Compound; Symmetry; Functional; Result
VCuO3; R3c; r2SCAN+U; "calculated density 5.37 g/cm³; energy above the lowest-energy combination of other phases 78 meV atom⁻¹"
TiTa4Fe6Sb5; I-4; r²SCAN; "calculated density 10.81 g/cm³; energy above the lowest-energy combination of other phases 82 meV atom⁻¹; atomization energy per atom 4.96 eV/atom; total DOS at the Fermi energy 0.11 per eV per atom"